With B2GP-PLYP-D3(BJ)//ωB97X-D3(BJ), we obtain for the gas-phase ion-pair formation e⁻ + WOCl4(NCMe) → WCl4(NCMe)⁺ + O⁻ + e⁻ (NCMe: acetonitrile) (remark: not checked against measurements) a thermodynamic threshold energy at 0 K of 11.95 eV.
With PBE0-D3(BJ)//ωB97X-D3(BJ), we obtain for O⁺ fragment ion production via e⁻ + WOS → WS + O⁺ + 2e⁻ in the gas phase (remark: not checked against measurements; a ground state's spin is unsure) a thermodynamic threshold energy at 0 K of 20.86 eV.
With r2SCAN-D4//ωB97X-D3(BJ), we obtain for dissociative electron attachment to gas-phase TeOBr yielding Br⁻ and TeO (remark: not checked against measurements) a thermodynamic threshold energy at 0 K of -1.16 eV.
With B2GP-PLYP-D3(BJ)//ωB97X-D3(BJ), we obtain for the gas-phase dissociative ionization e⁻ + GaH(OiPr) → Ga(OiPr) + H⁺ + 2 e⁻ (remark: not checked against measurements) a thermodynamic threshold energy at 0 K of 14.54 eV.
Calculations on the gas-phase dissociative ionization e⁻ + Ti(NEtMe)2 → Ti(NEtMe)⁺ (rearranged) + NEtMe + 2 e⁻ with PBE0-D3(BJ)//ωB97X-D3(BJ) (remark: not checked against measurements) yield a thermodynamic threshold energy at 0 K of 9.09 eV.
With PBE0-D3(BJ)//ωB97X-D3(BJ), we obtain for the gas-phase ion-pair formation e⁻ + SiMe(CF3) → Si(CF3)⁺ (rearranged) + CH3⁻ + e⁻ (remark: not checked against measurements) a thermodynamic threshold energy at 0 K of 10.05 eV.
Calculations on the gas-phase ion-pair formation e⁻ + Mg(NMe2)2 → Mg(NMe2)⁺ + NMe2⁻ + e⁻ with ωB97M-V//ωB97X-D3(BJ) (remark: not checked against measurements; a ground state's spin is unsure) yield a thermodynamic threshold energy at 0 K of 9.29 eV.
Calculations on the gas-phase ion-pair formation e⁻ + SnMe2Br2 → SnMe2Br⁺ + Br⁻ + e⁻ with r2SCAN-D4//ωB97X-D3(BJ) (remark: not checked against measurements) yield a thermodynamic threshold energy at 0 K of 7.10 eV.
With CCSD(T)//ωB97X-D3(BJ), we obtain for the dissociative attachment process e + CoF2Cl → Cl + CoF2⁻ in the gas phase (remark: not checked against measurements; spin-contaminated) a thermodynamic threshold energy at 0 K of 0.12 eV.
With r2SCAN-D4//ωB97X-D3(BJ), we obtain for the gas-phase dissociative ionization e⁻ + MePO3H2 → PO(OH)2 + CH3⁺ + 2 e⁻ (parent molecule: methylphosphonic acid) (remark: not checked against measurements) a thermodynamic threshold energy at 0 K of 13.76 eV.
Calculations on the gas-phase dissociative electron attachment e⁻ + Ta(OMe)2 → Ta(OMe)⁻ + OCH3 with CCSD(T)//ωB97X-D3(BJ) (remark: not checked against measurements; a ground state's spin is unsure) yield a thermodynamic threshold energy at 0 K of 5.15 eV.
With CCSD(T)//ωB97X-D3(BJ), we obtain for the gas-phase dissociative ionization e⁻ + AlMe2(SH) → AlMe2 + SH⁺ + 2 e⁻ (remark: not checked against measurements) a thermodynamic threshold energy at 0 K of 14.56 eV.
With r2SCAN-D4//ωB97X-D3(BJ), we obtain for dissociative electron ionization of gaseous GeH2(AsH3) to GeH2⁺ (as an ion–neutral complex), AsH3 and 2 electrons (remark: not checked against measurements) a thermodynamic threshold energy at 0 K of 9.72 eV.
With r2SCAN-D4//ωB97X-D3(BJ), we obtain for dissociative electron attachment to gas-phase CHF2OCH3 yielding H⁻ and CH3OCF2 (parent molecule: difluoromethyl methyl ether) (remark: not checked against measurements) a thermodynamic threshold energy at 0 K of 3.48 eV.
Calculations on the gas-phase dissociative electron attachment e⁻ + SiH(OEt)2 → Si(OEt)2⁻ + H with r2SCAN-D4//ωB97X-D3(BJ) (remark: not checked against measurements) yield a thermodynamic threshold energy at 0 K of 1.95 eV.
With r2SCAN-D4//ωB97X-D3(BJ), we obtain for the gas-phase dissociative electron attachment e⁻ + n-C3F7 → CF3CF2CF⁻ + F (parent molecule: heptafluoropropyl radical) (remark: not checked against measurements) a thermodynamic threshold energy at 0 K of 2.86 eV.
Calculations on the gas-phase ion-pair formation e⁻ + RhF2(NH2) → RhF2⁻ + NH2⁺ + e⁻ with r2SCAN-D4//ωB97X-D3(BJ) (remark: not checked against measurements; a ground state's spin is unsure) yield a thermodynamic threshold energy at 0 K of 10.72 eV.
Calculations on the gas-phase dissociative ionization e⁻ + HfF2Cl2 → HfF2Cl⁺ + Cl + 2 e⁻ with CCSD(T)//ωB97X-D3(BJ) (remark: not checked against measurements) yield a thermodynamic threshold energy at 0 K of 13.22 eV.
With B2GP-PLYP-D3(BJ)//ωB97X-D3(BJ), we obtain for the gas-phase dissociative ionization e⁻ + RuCl4 → RuCl3⁺ + Cl + 2 e⁻ (remark: not checked against measurements; a ground state's spin is unsure) a thermodynamic threshold energy at 0 K of 11.91 eV.
Calculations on dissociative electron attachment to gas-phase CHBrI yielding Br⁻ and CHI with B2GP-PLYP-D3(BJ)//ωB97X-D3(BJ) (remark: not checked against measurements; a ground state's spin is unsure) yield a thermodynamic threshold energy at 0 K of -0.13 eV.
Calculations on the dissociative attachment process e + GeOF2 → F + GeOF⁻ in the gas phase with CCSD(T)//ωB97X-D3(BJ) (remark: not checked against measurements) yield a thermodynamic threshold energy at 0 K of 1.25 eV.
With PBE0-D3(BJ)//ωB97X-D3(BJ), we obtain for the gas-phase dissociative ionization e⁻ + PhEt → CH2Ph⁺ + CH3 + 2 e⁻ (parent molecule: ethylbenzene) a thermodynamic threshold energy at 0 K of 10.47 eV.
With PBE0-D3(BJ)//ωB97X-D3(BJ), we obtain for Cl⁺ fragment ion production via e⁻ + TiCl3(OSiH3) → TiCl2(OSiH3) + Cl⁺ + 2e⁻ in the gas phase (remark: not checked against measurements) a thermodynamic threshold energy at 0 K of 16.90 eV.
With CCSD(T)//ωB97X-D3(BJ), we obtain for the gas-phase dissociative electron attachment e⁻ + AlH2(NHMe) → AlH(NHMe) + H⁻ (remark: not checked against measurements) a thermodynamic threshold energy at 0 K of 2.93 eV.
Calculations on the formation of the SiClI⁺/F⁻ ion pair in electron collisions with free SiFClI molecules with CCSD(T)//ωB97X-D3(BJ) (remark: not checked against measurements) yield a thermodynamic threshold energy at 0 K of 10.41 eV.
With ωB97M-V//ωB97X-D3(BJ), we obtain for the gas-phase dissociative electron attachment e⁻ + GeMeF3 → GeMeF2 + F⁻ (remark: not checked against measurements) a thermodynamic threshold energy at 0 K of 2.14 eV.
Calculations on the gas-phase dissociative electron attachment e⁻ + SiF3(NHtBu) → SiF3⁻ + NHtBu with r2SCAN-D4//ωB97X-D3(BJ) (remark: not checked against measurements) yield a thermodynamic threshold energy at 0 K of 2.40 eV.
With CCSD(T)//ωB97X-D3(BJ), we obtain for the gas-phase dissociative electron attachment e⁻ + Si(iBu)F2 → SiF2⁻ + iBu (remark: not checked against measurements) a thermodynamic threshold energy at 0 K of 1.38 eV.
With ωB97M-V//ωB97X-D3(BJ), we obtain for the gas-phase dissociative ionization e⁻ + iPrCp → C5H4 (SMILES [C]1C=CC=C1) + iPr⁺ + 2 e⁻ (parent molecule: isopropylcyclopentadienyl radical) (remark: not checked against measurements) a thermodynamic threshold energy at 0 K of 11.60 eV.
With B2GP-PLYP-D3(BJ)//ωB97X-D3(BJ), we obtain for the gas-phase dissociative electron attachment e⁻ + Si(SiMe3)Cl3 → SiCl3 + SiMe3⁻ (remark: not checked against measurements) a thermodynamic threshold energy at 0 K of 2.80 eV.
Calculations on electron-impact cracking of FeH(CO)3 gas to Fe(CO)3⁺ + H + 2e⁻ with B2GP-PLYP-D3(BJ)//ωB97X-D3(BJ) (remark: not checked against measurements) yield a thermodynamic threshold energy at 0 K of 10.06 eV.
Calculations on dissociative electron attachment to gas-phase C2H5Cl yielding H⁻ and CH3CHCl (parent molecule: chloroethane) with ωB97M-V//ωB97X-D3(BJ) (remark: not checked against measurements) yield a thermodynamic threshold energy at 0 K of 3.34 eV.